Computed values

Calculations on β-cristobalite AlPO4 (space group F-43m) with DD-RSH-CAM yield a theoretical bandgap difference (lowest direct − fundamental, DD-RSH-CAM) of 0.00 eV.

Calculations on niobium oxide phosphate (space group P-1) with DD-RSH-CAM with spin-orbit coupling yield a theoretical bandgap difference (lowest direct − fundamental, DD-RSH-CAM) of 0.09 eV.

With DD-RSH-CAM with spin-orbit coupling, we obtain for YAlB₂O₆ (space group C2/c) a theoretical bandgap difference (lowest direct − fundamental, DD-RSH-CAM) of 0.02 eV.